Simulation summary

Formula, Space group, Theory, Result
SrK6Cl8, #225, r2SCAN+rVV10, ⟨V_Bader⟩(K) 21.5 Å^3; ⟨V_Bader⟩(Sr) 18.3 Å^3; ⟨V_Bader⟩(Cl) 38.2 Å^3
Pu3KRb4O12, #87, r2SCAN+U, ⟨V_Bader⟩(Rb) 23.8 Å^3; ⟨V_Bader⟩(K) 17.1 Å^3; ⟨V_Bader⟩(Pu) 13.7 Å^3; ⟨V_Bader⟩(O) 15.2 Å^3
Ag2Mg15La2, #166, r²SCAN, ⟨V_Bader⟩(La) 30.0 Å^3; ⟨V_Bader⟩(Mg) 13.4 Å^3; ⟨V_Bader⟩(Ag) 35.9 Å^3
Co2Sn3, C2/c, r²SCAN, ⟨V_Bader⟩(Co) 14.4 Å^3; ⟨V_Bader⟩(Sn) 22.0 Å^3
WMnRh6, P4/mmm, r²SCAN, ⟨V_Bader⟩(W) 12.8 Å^3; ⟨V_Bader⟩(Mn) 10.1 Å^3; ⟨V_Bader⟩(Rh) 14.8 Å^3
Zn4Ca3Si2, #12, r²SCAN, ⟨V_Bader⟩(Ca) 14.2 Å^3; ⟨V_Bader⟩(Zn) 22.1 Å^3; ⟨V_Bader⟩(Si) 29.0 Å^3
Sn3AgBa, #107, r²SCAN, ⟨V_Bader⟩(Ba) 29.1 Å^3; ⟨V_Bader⟩(Ag) 24.9 Å^3; ⟨V_Bader⟩(Sn) 30.4 Å^3
Na5CuO2S, P4/mmm, r²SCAN, ⟨V_Bader⟩(Na) 9.8 Å^3; ⟨V_Bader⟩(Cu) 32.2 Å^3; ⟨V_Bader⟩(O) 18.8 Å^3; ⟨V_Bader⟩(S) 43.9 Å^3
Ni9FeHf2, #123, r²SCAN, ⟨V_Bader⟩(Hf) 11.9 Å^3; ⟨V_Bader⟩(Fe) 10.3 Å^3; ⟨V_Bader⟩(Ni) 12.3 Å^3
SrZnSnP2O8, #2, r²SCAN, ⟨V_Bader⟩(Sr) 17.6 Å^3; ⟨V_Bader⟩(Zn) 11.3 Å^3; ⟨V_Bader⟩(Sn) 22.1 Å^3; ⟨V_Bader⟩(P) 2.8 Å^3; ⟨V_Bader⟩(O) 16.2 Å^3
C14H14ClN3O, P-1, r2SCAN+rVV10, ⟨V_Bader⟩(C) 9.2 Å^3; ⟨V_Bader⟩(H) 5.8 Å^3; ⟨V_Bader⟩(O) 16.7 Å^3; ⟨V_Bader⟩(N) 17.4 Å^3; ⟨V_Bader⟩(Cl) 30.1 Å^3
TlNi2S3, P-3m1, r²SCAN, ⟨V_Bader⟩(Tl) 27.4 Å^3; ⟨V_Bader⟩(Ni) 10.7 Å^3; ⟨V_Bader⟩(S) 22.4 Å^3